Simulation summary

At the optB86b-vdW on r2SCAN geometries level, Crᵢ diffusion in elemental tantalum in P4₂/mnm, No. 136 (remark: not checked against measurements) shows a transition-state solution energy of Cr, highest saddle, vs. elemental bulk Cr of 3.58 eV.
At the HSE06 (relaxed in HSE06) level, substitutional N on the O site in amorphous In-Ga-O (In:Ga = 1:5) (at an O site with original Ga–O bond lengths of 1.84, 1.85 and 2.14 Å, EF at the CBM, referenced to ½N₂ and ½O₂) (remark: a learned potential made the glass; not checked against measurements, and a related check on crystals missed; one site in one model) shows an E^f (q = +1) of 5.44 eV, an E^f (q = 0) of 4.37 eV and an E^f (q = -1) of 3.69 eV.
At the r2SCAN level, cubic ZnS (F-43m) with Cl on 1.56% of the S sites (4.0×10²⁰ cm⁻³) (periodic array of neutral dopants, at the undoped r2SCAN lattice, site symmetry -43m) (remark: not checked against measurements) shows a ⟨dNN⟩ around Cl of 2.553 Å, an off-centre displacement of chlorine of 0.00 Å and a ⟨dNN⟩ of the replaced atom in the pure host of 2.334 Å.
At the r2SCAN level, an O atom (bonded to 1 In and 2 Ga; to 1 In, 2 Ga and 1 Zn without the defect; 2.93 Å from the defect) at an O vacancy with one H 4.2 Å away (charge -1; as H on metal; the missing O was bonded to 1 Ga and 3 Zn; the metals nearest to the vacant site are Zn at 1.4 Å, Zn at 1.4 Å, Zn at 1.6 Å, Zn at 3.4 Å and Zn at 3.4 Å) in non-crystalline In–Ga–Zn oxide with [In]:[Ga]:[Zn] = 1:3:6 (remark: such values missed their lab check; a learned potential made the glass; metals trap two of the electrons, and in HSE06 such forms are almost never as stable as charge +1) shows a ¹⁷O quadrupole coupling constant (C_Q) of 3.78 MHz and a quadrupole asymmetry parameter η of 0.80.
According to a mean-field microkinetic model on r2SCAN+rVV10//rev-vdW-DF2 (worse than guessing on published processes), thermal ALD of MoSi2 on Mo/Si-terminated tetragonal MoSi2(110) from MoI4, then Si3H8 (doses: 10 Pa for 2 s then 100 Pa for 10 s, with 5 s purges) (remark: this model missed its lab check; growth from the precursor alone may be false; some by-products' volatility is assumed; no growth of MoSi2; that may be false, as this functional puts deposition too far uphill) has a net GPC (Mo, 100 °C) of 0.00 atoms/nm², a net GPC (Si, 100 °C) of 0.00 atoms/nm², a net GPC (Mo, 200 °C) of 0.00 atoms/nm², a net GPC (Si, 200 °C) of 0.00 atoms/nm², a net GPC (Mo, 300 °C) of 0.00 atoms/nm² and a net GPC (Si, 300 °C) of 0.00 atoms/nm².
At the ωB97M-V//ωB97X-D3(BJ) level, the gas-phase dissociative electron attachment e⁻ + Ta(CH2SiMe3)Cl4 → TaCl4 + CH2SiMe3⁻ (remark: not checked against measurements) shows a thermochemical threshold at 0 K of 1.68 eV.
According to harmonic transition-state theory on optB88-vdW//rev-vdW-DF2, the reaction Ni(iPr-amd)* → Ni(CH3CH(CH2)NC(CH3)NCH(CH3)CH3)* + H* on Ni/Si-terminated NiSi(010) (axes b < a < c) (iPr-amd: N,N'-diisopropylacetamidinate) (remark: the same calculation in rev-vdW-DF2 missed its lab check on barriers; the barrier may be too low, as DFT didn't follow the whole path) has a log10 k_fwd (s⁻¹) at 200 °C of -0.4, a log10 k_fwd (s⁻¹) at 300 °C of 1.7, a log10 k_fwd (s⁻¹) at 400 °C of 3.2 and a lg(k_rev/s⁻¹) at 300 °C, site-normalised, unit coverages of -3.3.
According to ωB97M-V without VV10//ωB97X-D3(BJ), gaseous InMe2(iPr-amd) (name: (N,N'-diisopropylacetamidinato)dimethylindium) has a net dipole moment of 2.42 D.
According to transition-state theory on rev-vdW-DF2//r2SCAN+rVV10, the etch step (*Si)GeBr3 + HBr(g) → *SiH + GeBr4(g) (HBr breaking the last Ge-Si back bond) on H-terminated Si(111) (one H per surface Si atom) (periodic slab with a lateral area of 1.15 nm²) (remark: r2SCAN+rVV10 missed its lab check on barriers) has a log10 of the reaction rate per free site in s⁻¹ from the gas phase at 1 Torr and 25 °C of -23.3, a log10 of the reaction rate per free site in s⁻¹ from the gas phase at 1 Torr and 250 °C of -12.0, a log10 of the reaction rate per free site in s⁻¹ from the gas phase at 1 Torr and 600 °C of -5.9, a base-10 logarithm of the first-order rate constant in s⁻¹ for reaction of the adsorbed reactant at 25 °C of -17.7, a base-10 logarithm of the first-order rate constant in s⁻¹ for reaction of the adsorbed reactant at 250 °C of -4.9 and a base-10 logarithm of the first-order rate constant in s⁻¹ for reaction of the adsorbed reactant at 600 °C of 1.9.
According to HSE06-D3(BJ)//r2SCAN+rVV10 with a CCSD(T) cluster correction, the etch step (*Ge)GeH2(OH) + HCl(g) → *GeH + GeH2Cl(OH)(g) (HCl breaking the last Ge-Ge back bond) on H-terminated Ge(111) (one H per surface Ge atom) (periodic slab with a lateral area of 1.25 nm²) (remark: not checked against measurements) has an adsorption energy E_ads before reaction (negative = exothermic) of -0.35 eV, an overall reaction energy (isolated reactants to isolated products) of -0.08 eV, a ΔE (separated reactants → adsorbed products) of -0.37 eV and an E_des of the gaseous product of 0.29 eV.
According to PBE0-D3(BJ)//ωB97X-D3(BJ), the gas-phase abstraction Ru(CH2CHCHCH2)(PhEt) + Br → Ru(cyclo[C(CHCH3)CHCHCHCHCH])(CH2CHCHCH2) + HBr (PhEt: ethylbenzene) (remark: the same calculation in ωB97M-V missed its lab check on transition metals' reaction enthalpies) has a H(products) − H(reactants) at 298 K of 0.3 kJ mol⁻¹.
According to r2SCAN on HSE06 geometries, Cd on Si's site in 4H-SiC in P63mc (4H polytype, charge +1, spin 3/2, on the hexagonal site of Si, about C3v symmetry, nucleus: C with 4 Si at 1.88 to 1.89 Å, 2.88 Å from the atom with the most spin, mean of 3 alike, the higher in isotropic coupling's size of 2 such) (remark: in a test radical the isotropic part was over 25% off the all-electron value) has an A_iso(¹³C) of 4.60 MHz and an anisotropic ¹³C HFC A_aniso (A∥ = A_iso + 2A_aniso) of 1.78 MHz.
According to HSE06, substitutional Cl on one Se site with an adjacent Se vacancy on the opposite side of free-standing monolayer 2H-MoSe₂ (remark: such values missed their lab check) has a (+/0) thermodynamic transition level above the valence band edge of 0.57 eV, a donor ionization energy (+/0) of 1.41 eV, an ε(+1/0) − E_vac of -5.16 eV, an acceptor ionization energy (0/-) of 1.54 eV, a (0/-) thermodynamic transition level below the conduction band edge of 0.44 eV and an ε(0/-1) − E_vac of -4.19 eV.
According to r2SCAN+rVV10, the band of the torsion of OH bonded to B (mixed with the torsion of OH bonded to Si; the higher in wavenumber of 2 such; one mode per cell) at the reacting site before the step B-O-H* + Hf(NMe2)4 → B-O-Hf(NMe2)3* + HNMe2 (earlier: BCl3 binds at O-H and loses Cl as HCl, then H2O replaces the grafted group's Cl with OH, releasing HCl (twice)) on SiO₂(101) (α-cristobalite, 4.9 single silanols/nm²) (lateral cell size 1.6 nm²) (remark: not checked against measurements) has a per-cell infrared absorption intensity for light polarized normal to the surface of 0.0 km/mol.
At the HSE06 on r2SCAN geometries level, Sn-doped GaAs (F-43m, 6.9×10²⁰ cm⁻³, 3.12% of As sites substituted) (regularly spaced neutral dopants, constrained to the pristine r2SCAN cell, no SO coupling) (remark: not checked against measurements) shows a doping-induced shift of the lowest VBM-derived level of -0.569 eV, a spectral weight of the lowest VBM-derived level of 18 %, a shift caused by doping in the second lowest of the levels split from the top of the valence band of 0.248 eV and a weight of the second-lowest split VBM level in the spectral function of 81 %.
According to r2SCAN+rVV10//rev-vdW-DF2, the surface reaction AlH(CH₃)₂* → Al(CH₃)₂* + H* over NiAl(110) (Al/Ni termination) at an acac coverage of 2.4 per nm² (1.64 nm² cell, acac: acetylacetonate) (remark: this method puts whole depositions too far uphill; an adsorbed state may be short-lived; the layer rearranges into a lower form than its reference) has a reaction energy with each species adsorbed separately of -0.61 eV.
According to ωB97M-V//ωB97X-D3(BJ), Cu(Me-amd) + O → Cu(CH₃NC(CH₃)NCH₂) + OH in the gas phase (Me-amd: N,N'-dimethylacetamidinate) (remark: this method missed its lab check on activation energies; the saddle lies below the separated products) has a ΔH‡ (298 K, triplet path, vs. separated reactants) of -157.0 kJ mol⁻¹.
According to HSE06-D3(BJ)//r2SCAN+rVV10, the reaction Sc(NMe2)* + F* + Ga(NMe2)3(g) → Sc(NMe2)2* + GaF(NMe2)2(g) at a top Sc atom (originally bonded to 6 F) on ScF₃(100) (6-fold coordinated site) (lateral cell area of 1.62 nm²) (remark: not checked against measurements; a state may be metastable) has an energy of reaction for ligand uptake of 0.62 eV.
According to r2SCAN with semicore states, an O atom (bonded to 3 In at 2.10 to 2.23 Å) in amorphous In-Ga-Zn oxide (In:Ga:Zn = 2:1:3) (defect-free, quenched sample 3) (remark: such values missed their lab check; a learned potential made the glass) has a ¹⁷O quadrupole coupling constant (C_Q) of 2.30 MHz.
According to HSE06, an O vacancy near the interface of HfO2 on GaN(0001) (0.8 Å into the amorphous HfO2 from interface 1, the Ga face, (0001), of GaN against HfO2, total charge +2, reaction: H in the O vacancy + H on a nearby anion → the vacancy + H2) (remark: one path at one site in one model; may include a change elsewhere in the stack; not checked against measurements) has an Ea,rev of 0.30 eV.
At the r2SCAN level, V_O-Y_Hf in polar orthorhombic hafnium(IV) oxide in Pca2₁, No. 29 (lowest formation energy configuration for each q) (remark: not checked against measurements) shows a lowest principal elastic dipole moment at charge -1 and EF = Ev (positive sign: defect expands the lattice) of 4.2 eV, an intermediate principal value of the elastic dipole tensor (positive = expansive) for charge state -1, Fermi level at the VBM of 6.7 eV and a maximum principal elastic dipole, charge -1, EF − E_VBM = 0 (positive for expansion) of 10.3 eV.
At the HSE06-D3//r2SCAN+rVV10 level, W(CO)₆ on a free-standing WS₂ monolayer (coverage 0.72 × 10¹⁴ cm⁻², molecular state) (remark: not checked against measurements) shows an adsorption energy E_ads (negative = exothermic) of -0.63 eV.
According to RPBE//rev-vdW-DF2, MoHCp2Cl adsorbed on Mo(110) (remark: the same calculation in rev-vdW-DF2 missed its lab check; an adsorbate's ring lies on the surface, and has nearly left its metal; some starts fell apart, so it may be short-lived) has a formation energy relative to Mo(s), CH₄(g), HCl(g) and H₂(g) of 10.19 eV.
According to r2SCAN on r2SCAN+rVV10 geometries, a Cl atom (bonded to O of the surface) of reacted Cl2 (split into Cl (on O) and Cl (on Ga)) on clean (010) surface of β-Ga₂O₃ (0.73 nm⁻² coverage) (remark: the surface is metastable, as it has a lower form; other products may be lower) has a ground-state QTAIM charge of Cl of 0.19 e.
At the PBEsol level, polar orthorhombic (Pca21) HfO₂ with Y on 6.25% of the cation sites and compensating vacancies on 1.56% of the O sites (+1% biaxial strain relative to the polar phase's (111) plane, lowest-energy orientation for this phase, one Hf₃₀Y₂O₆₃ SQS cell) (remark: not checked against measurements) shows a film energy relative to the polar orthorhombic phase (Pca2_1) film of 0.0 meV per formula unit.
At the HSE06+D3(BJ) level, interstitial H near the interface of amorphous SiO2 on monolayer MoS2 (7.7 Å into the amorphous SiO2 from interface 2, bonded to 1 O at charge +1, bonded to 1 Si at charge -1) (remark: one site in one model) shows a M_tot (spin) for charge state -1 of 0.00 μ_B, a nearest-neighbour distance of the H atom (H–Si), q = -1 of 1.477 Å and a partial charge of the hydrogen atom from intrinsic atomic orbitals, charge state -1 of -0.21 e.
At the r2SCAN+rVV10//rev-vdW-DF2 level, the reaction Rh(Cp)* + O* → Rh(cyclo[CCHCHCHCH])* + OH* on Rh(100) (remark: the same calculation in rev-vdW-DF2 missed its lab check) shows an activation energy relative to the separately adsorbed reactants of 1.48 eV.
At the ωB97M-V//ωB97X-D3(BJ) level, the gas-phase proton-transfer ligand exchange between SiH₃N(CH₃)₂ and CH₃SH forming SiH₂(N(CH₃)₂)(SCH₃) + H₂ shows a H(products) − H(reactants) at 298 K of -56.9 kJ mol⁻¹, a ΔG of reaction at 100 °C and 1 bar of -39.9 kJ mol⁻¹, a ΔG of reaction at 200 °C and 1 bar of -35.0 kJ mol⁻¹, a ΔG of reaction at 300 °C and 1 bar of -30.3 kJ mol⁻¹ and a ΔG of reaction at 400 °C and 1 bar of -25.7 kJ mol⁻¹.
According to HSE06, F on O's site in amorphous In-Ga-Zn oxide (In:Ga:Zn = 1:4:1) (at an O site originally bonded to Zn at 1.96 Å, Zn at 1.98 Å, Ga at 2.02 Å, In at 2.17 Å) (remark: a learned potential made the glass; not checked against measurements; one site in one model) has a Fermi level, counted upwards from the conduction band minimum, at which the ion takes two electrons and parts into a neutral O vacancy and a distant ion (charge +1) of 0.29 eV.
According to RPBE ΔSCF on r2SCAN+rVV10 geometries, an F atom (bonded to C, and to W of the surface; one of 3 alike) of intact adsorbed hexafluorobutadiene on adsorbate-free W(110) (0.88 nm⁻² coverage) (remark: not checked against measurements; at best metastable, as a reacted form is lower) has a ΔEB(F 1s) + Φ(adsorbate-free surface), relative to the average over 3 F bonded to C in gaseous C₄F₆ of -4.08 eV.
At the TASK on r2SCAN geometries level, Mn-doped GaAs (F-43m, 6.9×10²⁰ cm⁻³, 3.12% of Ga sites substituted) (periodic dopant array, charge state q = 0, cell fixed to the undoped r2SCAN lattice, local symmetry -43m, no SOC) (remark: not checked against measurements; the Fermi level is uncertain) shows a hole Fermi energy measured down from the top of the valence band of 0.167 eV and an energy difference between the conduction band edge and the Fermi level (Ec − EF) of 1.690 eV.
At the PBEsol + non-self-consistent spin-orbit coupling on rescaled r2SCAN geometries level, a free-standing (11-20) slab, 0.21 nm thick, of Pd₂Al₃ in P-3m1, No. 164 (1 atom thick, at 300 K, current in the [0001] direction) (remark: not checked against measurements) shows a G_ball/W of 3.25 G₀/nm, a ballistic conductance per unit cross-sectional area of 1.20 ×10¹⁵ S/m², a conductance per unit cross section relative to bulk in the ballistic limit of 2.67 and a σ/σ_bulk (same constant τ) of 2.47.